{"compound": "NaF2H", "space_group": "P63/mmc, no. 194", "measured": "NaF2H (R-3m): highest zone-centre phonon = 1500 cm⁻¹ (A2u, HF2 asymmetric stretch, broad band, vibrational and neutron spectroscopy)", "method": "DFT (r2SCAN)", "remark": "without LO-TO splitting", "ω_max(Γ) [cm-1]": 2122}
{"compound": "CrB-type NbB", "method": "HSEsol", "remark": "without LO-TO splitting", "ω_max(Γ) [cm-1]": 627}
{"compound": "ScTi4Cu", "space_group": "P4/mmm", "method": "DFT (PBEsol)", "remark": "without LO-TO splitting", "ω_max(Γ) [cm-1]": 270}
{"compound": "TiAlSe", "space_group": "P4/nmm, no. 129", "system": "on the lattice of ZrAlSe", "method": "hybrid DFT (HSE06)", "remark": "without LO-TO splitting", "ω_max(Γ) [cm-1]": 384}